Q: What does harmonic transition-state theory on rev-vdW-DF2 give for BHCl* → BCl* + H* on Rh(100) (remark: this method missed its lab check on barriers; the saddle is mainly another motion than the bond's breaking)?
A: The log10 of the forward rate constant in s⁻¹ (200 °C) is 11.7, the log10 of the forward rate constant in s⁻¹ (300 °C) is 12.0, the log10 of the forward rate constant in s⁻¹ (400 °C) is 12.2 and the log10 of the backward rate constant in s⁻¹ (300 °C, per site at unit coverages) is 2.8.

Task: estimate the r2SCAN on r2SCAN+rVV10 geometries result for a C atom (in C2H6In; bonded to 3 H and In; C-In 2.17 Å) of the adsorbed product of the step InMe3 → InMe2* + Me* on bare InP(110) (coverage 0.68 per nm²) (remark: the product may have lower forms).
Answer: Bader charge of C (ground state) -0.35 e, Bader charge of C (with the core hole, counting its charge) -1.22 e and adsorbate's gain of Bader electrons with the core hole (which overstates the charge transfer) 0.28

Q: What does rev-vdW-DF2 give for the surface reaction HCOOH(ads) → HCO(ads) + OH(ads) on C6H6-covered Mo(110) (1.7 C6H6 per nm²) (supercell area of 1.75 nm²) (remark: this method missed its lab check on clean surfaces' barriers)?
A: The activation barrier from the adsorbed reactant is 0.15 eV and the reverse activation barrier from the separately adsorbed products is 1.56 eV.

Q: What does r2SCAN+rVV10 give for a surface N atom (bonded to 5 Ti, and to Ni of the adsorbate; 0.1 Å below the adsorbate-free surface's top heavy atom) beside reacted NiCp2 (split into C5H5Ni (on N) and C5H5 (on Ti)) on bare (100) face of TiN (surface coverage 0.86 nm⁻²) (remark: other products may be lower)?
A: The shortest bond length N-Ti is 2.02 Å, the longest bond length N-Ti is 2.17 Å and the bond length N-Ni (to the adsorbate) is 1.81 Å.